DFT results

r²SCAN+rVV10 gives trisilylamine adsorbed on amorphous Al2O3 with 7.2 F per nm² (molecularly adsorbed at 0.90 per nm²) (remark: not checked against measurements; one small patch, and a learned potential made the glass; the surface is metastable, as it has a lower form) an adsorption energy (negative if bound) of -1.23 eV.

PBEsol ΔSCF on r²SCAN+rVV10 geometries gives a Cl atom (bonded to Hf, and to Ga of the surface) of intact adsorbed HfCl4 on clean surface of InGaZnO$_{4}$ in the amorphous phase (adsorption density 0.86 nm⁻²) (remark: its lab check passed, but had no case like this; one small patch, and a learned potential made the glass) an E$_{B}$(Cl 2p3/2) (adsorbate-free surface E$_{vac}$ = 0, calibrated to one experimental line) of 204.69 eV.

transition-state theory on r²SCAN+rVV10 (no better than guessing on published processes) predicts that the initial uptake of tricarbonyl(2,3-dimethylbutadiene)ruthenium with no inhibitor on clean Ru(0001) compared with amorphous Ta$_{2}$O$_{5}$ with an OH density of 4.7 nm⁻² (partial pressure of the precursor: 10 Pa) (remark: this method missed its lab check on sticking probabilities; first steps on ideal surfaces, not a film's selectivity; one patch of a glass that a learned potential made; the limits are for a further step that takes 1 s or no time; the slab has a lower form; this approach missed its lab check on selectivity; uptake on Ru(0001) may be too high; uptake on Ta2O5 may be too low) has a lower bound on log10 of the ratio of uptake rates, Ru(0001) to Ta$_{2}$O$_{5}$, at 150 °C of 3.4, a lower bound on log10 of the ratio of uptake rates, Ru(0001) to Ta$_{2}$O$_{5}$, at 250 °C of 4.0, a lower bound on log10 of the ratio of uptake rates, Ru(0001) to Ta$_{2}$O$_{5}$, at 350 °C of 4.3, an upper limit of log10 of the uptake rate on Ru(0001) over that on Ta$_{2}$O$_{5}$ at 150 °C of 6.2, an upper limit of log10 of the uptake rate on Ru(0001) over that on Ta$_{2}$O$_{5}$ at 250 °C of 8.7 and an upper limit of log10 of the uptake rate on Ru(0001) over that on Ta$_{2}$O$_{5}$ at 350 °C of 10.4.

transition-state theory on r²SCAN-D4//PBE0-D3(BJ) predicts that the gas-phase reaction ZrCp(NMe2)3 + H2O → ZrCp(NMe2)2(OH) + HNMe2 (remark: not checked against measurements; the reactants first form a complex; the barrier from the reactants' complex may be much higher) has a log10 k$_{eff}$ (s⁻¹) per molecule at 100 Pa co-reactant pressure and 200 °C of 2.8, a log10 k$_{eff}$ (s⁻¹) per molecule at 100 Pa co-reactant pressure and 300 °C of 2.6 and a log10 k$_{eff}$ (s⁻¹) per molecule at 100 Pa co-reactant pressure and 400 °C of 2.5.

PBEsol+SOC + Landauer transport predicts that the W-terminated WC-type WC(0001) / bcc W(110) junction (listed bottom to top, 14:15 surface-cell match, strain ≤ 1.4%, close-packed rows parallel) (remark: the same calculation in r2SCAN missed its lab check on sharp joins of pure metals; an idealized interface) has an AR of 6.03 fΩ m², a mean probability of reflection for electrons arriving from the underlying WC of 48.3 %, a R̄ (incident from top W) of 85.3 % and a Landauer G/A of 0.1107 ×10¹⁵ S/m².

ωB97X-D3(BJ) gives gaseous nPrNH2 (name: propylamine) a length of the C–H bond of 1.104 angstrom, a C–C bond length of 1.532 angstrom, a length of the C–N bond of 1.463 angstrom and a length of the N–H bond of 1.014 angstrom.

r²SCAN+rVV10//rev-vdW-DF2 predicts that SiI$_{3}$CH$_{3}$* → CH$_{3}$* + SiI$_{3}$* on the Si-terminated C49-TiSi$_{2}$(021) surface (a < c < b) (remark: the same calculation in rev-vdW-DF2 missed its lab check; a lower path, on which other bonds change too, may exist; only an estimate, as no saddle converged) has a transition-state energy relative to the adsorbed reactant of 0.65 eV and a transition-state energy relative to the gas-phase reactant of 0.13 eV.

scalar-relativistic r²SCAN predicts that an isolated pair of neutral H and V atoms (lowest electronic state found, relative to the separate atoms) (remark: not checked against measurements) has an interatomic potential at 0.05 Å of 4680.3 eV, an interatomic potential at 0.07 Å of 2980.5 eV, an interatomic potential at 0.1 Å of 1775.2 eV, an interatomic potential at 0.125 Å of 1257.8 eV, an interatomic potential at 0.15 Å of 939.5 eV and an interatomic potential at 0.2 Å of 577.8 eV.

r²SCAN-D4//PBE0-D3(BJ) predicts that the gas-phase reaction SiMe2(NMe2)2 + HF → SiMe2F(NMe2) + HNMe2 (remark: not checked against measurements; the barrier from the reactants' complex may be much higher) has an enthalpy of activation at 298 K (one step, relative to separated reactants) of 0.7 kJ/mol.

transition-state theory on r²SCAN+rVV10 predicts that the reaction Si-H* + RuCp2 → Si-Ru(C5H5)* + CpH (RuCp2 = bis(cyclopentadienyl)ruthenium) on 2×1-reconstructed Si(100) with both atoms of each dimer terminated by one H apiece (surface cell area 1.18 nm², p = 10 Pa) (remark: this method missed its lab check on sticking probabilities) has an Arrhenius activation energy referenced to the adsorbed state at 250 °C of 1.80 eV, a log10 of the pre-exponential factor for the reaction from the adsorbed state in s⁻¹ at 250 °C of 12.9, a common logarithm of the forward reaction rate coefficient (per second, from the adsorbed state) at 250 °C of -4.4, a log10 k$_{r}$ (reverse reaction, k$_{r}$ in s⁻¹) at 250 °C of 12.3 and a log10 of the fraction of impinging molecules that react at 250 °C of -16.5.

RPBE-D3//r²SCAN+rVV10 gives NMe3 adsorbed on amorphous HfO2 with 6.7 OH per nm² (molecularly adsorbed at 0.84 per nm²) (remark: not checked against measurements; one small patch, and a learned potential made the glass) an adsorption energy (negative if bound) of -1.05 eV.

HSE06 on r²SCAN geometries gives an In atom (bonded to 6 O; 3.84 Å from the defect) at an O vacancy holding one H (charge -1; as H on metal; the missing O was bonded to 2 In and 2 Zn; nearest metals In at 1.3 Å, In at 1.7 Å, In at 2.8 Å, Zn at 3.8 Å and Ga at 3.8 Å) in a-InGaZnO (In:Ga:Zn = 3:1:2) (remark: such values missed their lab check, which had only other elements; a learned potential made the glass; metals trap two of the electrons, and in HSE06 such forms are almost never as stable as charge +1) a QCC C_Q for In-115 of -170 MHz.

RPBE//rev-vdW-DF2 gives the decomposition of chemisorbed or physisorbed AlH$_{2}$Cl to surface-bound AlH$_{2}$ and Cl on Al/Ni-terminated NiAl(110) (remark: no saddle was found on the path) a proposed-path barrier height above the adsorbed initial state of 0.70 eV and a maximum energy along the proposed reaction path, relative to the gas-phase reactant of -0.72 eV.

ωB97X-D3(BJ) predicts that the transition state of the gas-phase reaction Ru(chd)(CO)2 + SiH3OH → RuH(OSiH3)(chd)(CO)2 (singlet path; second reactant: a molecular model of a lone silanol, in its smallest model; surface modeled: silica; chd: 1,3-cyclohexadiene) has a modulus of the imaginary frequency ω‡ of 1148 1/cm and a net Hirshfeld charge on the first reactant moiety of 0.31 e.

PBEsol gives Ca-substituted wurtzite ZnO (25% cation-site substitution) ((0001) film, -3% epitaxial strain, one Zn$_{36}$Ca$_{12}$O$_{48}$ SQS supercell) (remark: not checked against measurements) a lattice constant a of 3.264 angstrom and a c of 5.444 angstrom.

HSE06 on r²SCAN geometries gives an O atom (bonded to 3 In and 1 Zn; 2.46 Å from the defect) at interstitial H (charge +1; as a hydroxyl; nearest metals Ga at 2.4 Å, In at 2.6 Å, In at 2.6 Å, In at 2.9 Å and Ga at 3.2 Å) in amorphous In-Ga-Zn oxide (In:Ga:Zn = 4:1:1) (remark: such values missed their lab check; a learned potential made the glass) a nuclear quadrupole coupling constant C_Q of ¹⁷O of 2.08 MHz.

HSE06 on r²SCAN geometries gives a Zn atom (bonded to 4 O; 3.05 Å from the defect) at interstitial H (charge -1; as a hydroxyl; nearest metals Zn at 2.5 Å, Zn at 2.5 Å, Zn at 2.6 Å, Zn at 2.8 Å and Zn at 3.0 Å) in a-InGaZnO (In:Ga:Zn = 1:3:6) (remark: such values missed their lab check; a learned potential made the glass; it may ionize in a larger cell; metals trap two of the electrons, and in HSE06 such forms are almost never as stable as charge +1) a ⁶⁷Zn quadrupolar coupling constant C_Q of -23.8 MHz.

ωB97M-V without VV10//ωB97X-D3(BJ) gives gaseous Se(CF3)Cl (name: chloro(trifluoromethyl)selenium) (remark: not checked against measurements) an isotropic static electronic polarizability of 8.60 Å3.

rev-vdW-DF2 gives the surface reaction N(CH$_{3}$)$_{2}$(ads) + N$_{2}$H$_{4}$(ads) → HN(CH$_{3}$)$_{2}$(ads) + NH$_{2}$NH(ads) on N/Ti-terminated TiN(100) (remark: this method missed its lab check; a lower minimum lies just before the saddle; the top lies below the separated reactants or products) a barrier height from the separately adsorbed reactants of -0.39 eV.

PBEsol gives antisite disorder in ruthenium aluminide (Pm$\bar{3}$m) (long-range atomic order 0.75, ordered limit 1, random limit 0) a D$_{calc}$ of 7.91 g cm⁻³ and a volume change relative to the perfect crystal with the same number of lattice sites (uncertainty at least 0.5 percentage points) of 1.9 %.

r2SCAN gives an In atom (bonded to 4 O at 2.03 to 2.08 Å) in amorphous In-Ga-Zn oxide (In:Ga:Zn = 5:1:6) (defect-free, quenched sample 1) (remark: such values missed their lab check, which had only other elements; a learned potential made the glass) a QCC C_Q for In-115 of 293 MHz and an asymmetry parameter of the nuclear quadrupole interaction of 0.74.

PBE0-D3(BJ)/SMD//B3LYP-D4 predicts that the H$_{3}$PO$_{4}$-promoted aqueous hydrolysis of the Si-Si bond of Si(SiH$_{3}$)F$_{2}$-SiH$_{3}$ (Si cluster model) (3 additional explicit H₂O, etchant at 1 mol L⁻¹, associative reaction path) (remark: this method missed its lab check; the change with temperature is unreliable) has a decadic logarithm of the Eyring–Polanyi rate per bond in s⁻¹ at 80 °C with etchant at 1 mol dm⁻³ of -1.2 and a decadic logarithm of the Eyring–Polanyi rate per bond in s⁻¹ at 160 °C with etchant at 1 mol dm⁻³ of -0.4.

PBE0-D3(BJ)//ωB97X-D3(BJ) gives the gas-phase dissociation InMe(SiH3) → In(SiH3) + CH3 (remark: not checked against measurements) a D_0 of 1.27 eV.

PW6B95-D3(BJ)//ωB97X-D3(BJ) predicts that the reactant complex of the gas-phase insertion TaI5 + SiF2 → Ta(SiF2I)I4 (singlet) (remark: not checked against measurements) has a H$_{rel}$ (298 K, separated reactants as zero) of -45.2 kJ/mol.

LAK on r²SCAN geometries gives an In atom (bonded to 4 O at 2.05 to 2.12 Å) in amorphous ternary oxide containing indium and gallium in a mole ratio of 1 to 2 (quenched structure 1, no defects) (remark: such values missed their lab check, which had only other elements; a learned potential made the glass) a QCC C_Q for In-115 of -237 MHz.

rev-vdW-DF2//r²SCAN+rVV10 gives tris(cyclopentadienyl)lanthanum adsorbed on amorphous Si$_{3}$N$_{4}$, surface groups: 4.3 NH$_{2}$/nm² + 4.3 NH/nm² (slab cell with a surface area of 1.16 nm²) (remark: not checked against measurements; one patch of a glass that a learned potential made; the slab has a lower form) an energy change on adsorption of the intact molecule (negative if bound) of -1.41 eV.

HSE06 (partly with r²SCAN force constants) + T-matrix and Boltzmann transport gives a boron-for-indium substitution in indium arsenide (charge state q = 0) (remark: the same calculation in r2SCAN missed its lab check) a defect concentration for a 10% reduction in lattice thermal conductivity at room temperature of 1.4e+19 cm⁻³ and a defect concentration for a 50% reduction in lattice thermal conductivity at room temperature of 2e+20 cm⁻³.

B3LYP-D4/C-PCM gives the SiF-Si + HF$_{2}$⁻ reaction in water (Si–Si cleavage, (111)-like corner of the H-capped Si10 cage) (3 additional explicit H₂O, etchant at 1 mol L⁻¹, associative reaction path) (remark: this method missed its lab check) a rise in G at 25 °C evaluated between the same two points as the ωB97M-V barrier of 99.7 kJ/mol.

optB88-vdW//r²SCAN+rVV10 predicts that the reaction HfCp(OMe)3 → C8H13HfO3* + H* (by C-H scission; HfCp(OMe)3 = (cyclopentadienyl)trimethoxohafnium) at a full inhibitor layer of acetylacetone (enol) (bound by Hacac → C5H7O2* + ½ H2; 2.7 per nm²) on bare tungsten(110) (slab cell with a surface area of 1.48 nm²) (remark: not checked against measurements) has a ΔE‡ relative to the separated reactants of 0.86 eV, a ΔE‡ (from the adsorbed state) of 1.64 eV, an increase in TS energy caused by the inhibitor, relative to the uninhibited surface, each at its best site of 3.29 eV and a reaction energy before product desorption, relative to the separated reactants of 0.24 eV.

r2SCAN gives an O atom (bonded to 2 In and 1 Ga; 3.64 Å from the defect) at interstitial H (charge +1; as a hydroxyl; nearest metals Ga at 2.4 Å, In at 2.5 Å, Ga at 2.5 Å, In at 2.6 Å and In at 3.3 Å) in amorphous ternary oxide containing indium and gallium in a mole ratio of 3 to 1 (remark: not checked against measurements; a learned potential made the glass; without the cell's charged background, about 0.2 eV higher per unit of positive charge; with the core hole its sign may differ) an initial-state O 1s core-level shift (CLS) from the mean O binding energy in the defect-free film of -0.14 eV and an initial-state ΔBE(O 1s) vs. the same atom without the defect of 0.16 eV.

r²SCAN + Boltzmann transport with a constant relaxation time gives NaZn$_{4}$Sb$_{3}$ (P6$_{3}$/mmc) (after r2SCAN structural relaxation) (remark: this method missed its lab check on Hall coefficients for a constant mean free path; its Fermi surface is small, so slight doping could change this greatly; it has a gap, or nearly one, in some functional, so may be no metal; the mean Hall coefficient's sign depends on the scattering that is assumed; may not be converged; so anisotropic that a polycrystal's value can lie far from the mean) an ordinary Hall effect (OHE) coefficient in a weak a-axis magnetic field at 295 K (negative for electrons) of 102 ×10⁻¹⁰ m³/C, an initial slope dρ_H/dB of the ordinary Hall resistivity at 295 K for B ∥ c (negative if electron-like) of -560 ×10⁻¹⁰ m³/C and a directional mean of the ordinary Hall coefficient for ω$_{cτ}$ ≪ 1 at 295 K (R$_{H}$ < 0 for electrons) of -119 ×10⁻¹⁰ m³/C.

rev-vdW-DF2 predicts that the reaction 7/4 NiSi2(s) + SiH3N(CH3)2(g) → 1/4 Si3N4(s) + 7/4 NiSi(s) + 2 SiC(s) + 9/2 H2(g) (remark: not checked against measurements) has an electronic energy of reaction of -2.16 eV, a reaction free energy at 200 °C with each gas at 1 bar of -4.37 eV, a reaction free energy at 300 °C with each gas at 1 bar of -4.69 eV and a reaction free energy at 400 °C with each gas at 1 bar of -5.01 eV.